| crystal | space group | case | functional | remark | result |
|---|---|---|---|---|---|
| Ba3In2Ge4 (110) | C2/m, no. 12 | 8.4-Å-thick slab | LDA | doubtful: it includes the strain energy of another functional's geometry | E_surf 0.72 J m-2 |
| Sc8As3PTe3 | R-3m, no. 166 | neutral antisite As on the Te sublattice, 30-site supercell, all Δμ = 0 relative to the elemental phases | r²SCAN | - | formation enthalpy -0.30 eV |
| Co5Ni3 | Cmmm, no. 65 | - | r²SCAN | doubtful | density of states within about 0.4 eV of the Fermi energy 0.893 states/eV per atom |
| Mn4Fe8CoNi | C2 | - | SevenNet-0 (machine-learned potential) | - | G_VRH 75.40 GPa; VRH Young's modulus 195.5 GPa; max. Γ phonon freq. (computed cell) 296.0 cm-1; Poisson's ratio (Voigt–Reuss–Hill average) 0.296; polycrystalline longitudinal sound velocity 5.492 km/s; transverse elastic wave velocity in the polycrystal 2.955 km/s |
| ScMnPd6 | P4/mmm, no. 123 | Ti at the Mn position, substituted fraction x = 1/4 | GGA-PBEsol | - | density of states within about 0.4 eV of the Fermi energy 0.766 states/eV per atom; DOS spin polarization near E_F 6.35 %; total spin moment per cell 12.36 μB; largest local spin magnetic moment μ_spin 3.854 μB |
| K4TlInCl6 | C2/m, no. 12 | - | r2SCAN+SOC | doubtful | directional harmonic mean hole mass ⟨1/m_h*⟩⁻¹ 1.153 m_0 |
| Zr3In (0001) | P63/mmc, no. 194 | 10.3-Å-thick slab | HSE06 | - | theoretical band gap 0.00 eV |
| Cu2PdSiTe4 | I-42m | - | vdW-DF-cx | - | density of states within about 0.4 eV of the Fermi energy 0.533 states/eV per atom |
| Rb4NiO4 | C2/m | neutral Ni vacancy, 36-atom cell | GGA-PBEsol | - | mean outward relaxation of the nearest neighbours around the defect 0.401 angstrom; largest atomic shift in the host crystal 1.748 angstrom |
| lithium nitridovanadate | P42/nmc, no. 137 | neutral Li vacancy (next to 5 Li, 4 N and 1 V), 48 atoms/cell | DD-RSH-CAM | - | theoretical largest spacing between adjacent energy levels near the Fermi level 2.833 eV; theoretical E_LUMO − E_HOMO 1.532 eV; total spin moment per cell 1 μB; largest local spin magnetic moment μ_spin 0.433 μB |
| ScInAl6N8 | P3m1, no. 156 | neutral N vacancy (site 1 of 8), 64 atoms/cell | r2SCAN0 | - | theoretical E_LUMO − E_HOMO 0.000 eV; largest local spin magnetic moment μ_spin 0.041 μB |
| Ti3Rh2In3 | P-62m | - | r2SCAN+SOC | - | density of states within about 0.4 eV of the Fermi energy 0.583 states/eV per atom |
| Rb2OsF6 | P-3m1, no. 164 | - | r2SCAN+rVV10 | doubtful: the run may have ended in a false, metastable or unconverged electronic or spin state | density of states within about 0.4 eV of the Fermi energy 0.335 states/eV per atom; DOS spin polarization near E_F -100 % |
| Hf2TiN3 | P21/m, no. 11 | - | MS-PBEl | - | density of states within about 0.4 eV of the Fermi energy 0.350 states/eV per atom |
| InSbO3 | R-3, no. 148 | two-dimensional (2D) nanosheet, number of layers: 1 | r²SCAN | - | directional harmonic mean hole mass ⟨1/m_h*⟩⁻¹ 1.925 m_0 |
| Cu2ZnI4 | I-42m, no. 121 | Cd at the Cu position, substituted fraction x = 1/10 | GGA-PBEsol | - | ΔE_sub 0.81 eV |
| InGaAlSb3 | P2 | - | HSE06 | - | theoretical largest spacing between adjacent energy levels near the Fermi level 0.916 eV; theoretical E_LUMO − E_HOMO 0.916 eV |
| Hf2RhZn (110) | P4/mmm, no. 123 | 4.6-Å-thick slab | GGA-PBEsol | - | E_surf 1.90 J m-2 |
| TiVO4 | C2/m, no. 12 | - | GGA-PBEsol | - | E_f -2.76 eV/atom |
| L10 titanium aluminide | - | Fe at the Al position, 6.25% Fe doping | r²SCAN | doubtful: the cells may be in different spin or electronic states, so their differences needn't come from the stated change | lattice parameter along the a axis 2.808 angstrom; c lattice constant 4.018 angstrom; mean dopant–neighbour distance over the 12 closest atoms 2.743 angstrom; ΔV/V (per-atom volumes) -1.382 % |
| ThCr2Si2-type LaCo2P2 (101) | - | 10.6-Å-thick slab | SevenNet-0 (machine-learned potential) | - | E_surf 0.93 J m-2 |
| Sc5Ir4In | P4/mmm | - | PET-OMAD-S (machine-learned potential) | - | E_f -0.91 eV/atom |
| Zn4CdS4Se | I-4 | - | HSE06 | - | D_calc 4.468 g/cm^3; mean NN distance 2.381 angstrom; lattice parameter along the a axis 8.798 angstrom; c lattice constant 5.581 angstrom; mean separation ⟨d⟩ between cadmium and its 4 closest neighbors 2.540 angstrom; mean separation ⟨d⟩ between zinc and its 4 closest neighbors 2.383 angstrom |
| barium iron niobate | Fm-3m, no. 225 | - | SCAN | not the ground state | theoretical band gap 1.06 eV |